DFT results

Calculations on Ga3 Ni2 Rh1 Ti3 [P-62m] with r²SCAN yield a mean interband ε″ (800–2500 nm) of 27.